r2SCAN meta-GGA predicts that orthorhombic LaRhSi2 (Cmcm) has a C11 of 178 GPa, a C12 of 83.6 GPa, a C13 of 76.9 GPa, a C22 of 215 GPa, a C23 of 97.1 GPa and a C33 of 183 GPa.
r2SCAN meta-GGA gives orthorhombic CuCrZrS4 (Imma) a C44 of 47.1 GPa, a C55 of 40.0 GPa and a C66 of 32.4 GPa.